Simulation summary

formula, case, theory, remark, result
SiHI2 adsorbed on the (111) face of NiSi terminated by both nickel and silicon and already bearing 2.6 silicon adatoms per square nanometer, 1.16 nm² cell, optB88-vdW//rev-vdW-DF2, the same calculation in rev-vdW-DF2 missed its lab check on clean surfaces, "formation energy relative to HI(g), SiH4(g) and H2(g) -2.43 eV"
the reaction CH3CHOH* → CH3CHO* + H* on Rh(111), -, rev-vdW-DF2, this method missed its lab check, transition-state energy relative to the adsorbed reactant 0.69 eV